Simulation summary

compound & space group & system & method & sodium Bader net charge at a total defect charge of -1 [e] \\
\hline
ordered Mg$_{0.75}$Cd$_{0.25}$Te & P$\bar{4}$3m, cubic & Na$_\text{Cd}$, ordered alloy & r2SCAN+rVV10 & 0.82 \\